First-principles data

| Crystal | Symmetry | System | Functional | Shortest C-Si interatomic distance [angstrom] | Shortest C-Ti interatomic distance [angstrom] | d(C–V_Si) with the vacancy at the nearest ideal Si site [angstrom] |
|---|---|---|---|---|---|---|
| TiSi<sub>2</sub> | Fddd | C at a vacancy trap on the Si sublattice, C with 3 Si and 1 Ti neighbors | DFT (r2SCAN) | 1.92 | 2.47 | 1.70 |